{"compound": "cristobalite-like GeSe2", "space_group": "I-42d", "system": "Sb on Ge's site", "method": "r2SCAN+rVV10", "net atomic charge of Sb from Bader analysis, defect charge state +1 [e]": 1.14, "net atomic charge of Sb from Bader analysis, defect charge state 0 [e]": 1.01, "net atomic charge of Sb from Bader analysis, defect charge state -1 [e]": 0.95}
{"compound": "zincblende CdS", "space_group": "F-43m", "system": "Sb replacing S", "method": "r²SCAN", "remark": "this charge state isn't settled", "net atomic charge of Sb from Bader analysis, defect charge state +1 [e]": -0.17}
{"compound": "HfZrO4", "space_group": "Cmmm", "system": "Sb replacing Zr", "method": "r²SCAN", "net atomic charge of Sb from Bader analysis, defect charge state +1 [e]": 3.10, "net atomic charge of Sb from Bader analysis, defect charge state -1 [e]": 2.09}
{"compound": "2H-WS2", "space_group": "P63/mmc", "system": "Sb replacing S", "method": "r2SCAN+rVV10", "net atomic charge of Sb from Bader analysis, defect charge state -1 [e]": 0.08}
{"compound": "InAl7N8", "space_group": "Cm", "system": "Sb replacing Al, alloy with ordered site occupancy, 2a crystallographic site with 4 adjacent nitrogen atoms, 1.91 Å away on average", "method": "r²SCAN", "net atomic charge of Sb from Bader analysis, defect charge state +2 [e]": 2.38, "net atomic charge of Sb from Bader analysis, defect charge state +1 [e]": 1.86, "net atomic charge of Sb from Bader analysis, defect charge state 0 [e]": 1.48, "net atomic charge of Sb from Bader analysis, defect charge state -1 [e]": 0.87}
{"compound": "cubic CeO2", "system": "Sb replacing Ce", "method": "r²SCAN", "remark": "this charge state isn't settled", "net atomic charge of Sb from Bader analysis, defect charge state -1 [e]": 2.12}
{"compound": "Sb on Sn's site in free-standing monolayer SnSe (puckered)", "method": "HSE", "remark": "such sites, shapes and spins missed their lab check", "net atomic charge of Sb from Bader analysis, charge state -2 [e]": 0.12}
{"compound": "YAl3N4", "space_group": "Cm", "system": "Sb on Y's site, an ordered alloy", "method": "r²SCAN", "net atomic charge of Sb from Bader analysis, defect charge state +2 [e]": 2.35, "net atomic charge of Sb from Bader analysis, defect charge state +1 [e]": 1.85, "net atomic charge of Sb from Bader analysis, defect charge state 0 [e]": 1.47}
{"compound": "Al7BN8", "space_group": "Cm", "system": "Sb on Al's site, an ordered alloy, on the 4b site with 4 N neighbours at a mean 1.90 Å", "method": "r²SCAN", "net atomic charge of Sb from Bader analysis, defect charge state +2 [e]": 2.36, "net atomic charge of Sb from Bader analysis, defect charge state +1 [e]": 1.85, "net atomic charge of Sb from Bader analysis, defect charge state 0 [e]": 1.44, "net atomic charge of Sb from Bader analysis, defect charge state -2 [e]": 0.32, "net atomic charge of Sb from Bader analysis, defect charge state -3 [e]": -0.27}
{"compound": "cubic BAs", "space_group": "F-43m", "system": "Sb on As's site", "method": "r²SCAN", "net atomic charge of Sb from Bader analysis, defect charge state 0 [e]": 0.53}
{"compound": "zinc-blende InP", "space_group": "F-43m", "system": "Sb on P's site", "method": "r2SCAN+rVV10", "net atomic charge of Sb from Bader analysis, defect charge state 0 [e]": -0.58}
{"compound": "B4C", "space_group": "Cm", "system": "Sb replacing C, Wyckoff 2a site, 6-fold coordinated by B, mean neighbour distance 1.74 Å", "method": "r²SCAN", "net atomic charge of Sb from Bader analysis, defect charge state +1 [e]": 0.40, "net atomic charge of Sb from Bader analysis, defect charge state -1 [e]": 0.61}